r2SCAN, on the structure from r2SCANh predicts that As1 Sb1 Se3 [P2_1/c, No. 14] has an electronic permittivity in r2SCAN of 7.69. r2SCAN, on the structure from r2SCAN0 predicts that Ba3 O5 Si1 [I4/mcm, No. 140] has an electronic permittivity in r2SCAN of 3.56. r2SCAN, on the structure from r2SCANh predicts that double perovskite Ca3WO6 has an electronic permittivity in r2SCAN of 4.03. r2SCAN, on the structure from r2SCANh gives As1 Be1 P1 Sn1 [Cc, No. 9] an electronic permittivity in r2SCAN of 10.54. r2SCAN, on the structure from HSEsol predicts that CuCdAlTe3 [C2221] has an electronic permittivity in r2SCAN of 8.19. r2SCAN, on the structure from HSE06 predicts that Ba1 Be3 O4 [P-62c, No. 190] has an electronic permittivity in r2SCAN of 3.19. r2SCAN, on the structure from r2SCAN+rVV10 predicts that CdTi2O5 [Cmcm] has an electronic permittivity in r2SCAN of 5.13. r2SCAN, on the structure from r2SCANh predicts that HgCd4Te5 [I-4] has an electronic permittivity in r2SCAN of 8.46.